Calculated properties

According to r²SCAN+rVV10, C8H17N5O5Zn (space group C2) has a m_e* of 17.00 m_0.